DFT-PBEsol run on BaCaPb in Pnma finished: calculated band gap = 0.20 eV